DFT results

Task: estimate the DFT (PBEsol) result for V₇CrC₄O₄ [Cm].
Answer: crystal density 6.037 g/cm^3, mean nearest-neighbour distance 2.007 angstrom, lattice parameter a 20.13 angstrom, b 2.907 angstrom, c lattice constant 5.046 angstrom and β (conventional cell) 104.1 °